Computed values

Task: estimate the GGA-PBE result for Nb$_{4}$Mo$_{6}$Mn$_{5}$ (No. 136).
Answer: largest spin moment on one atom 1.060 μB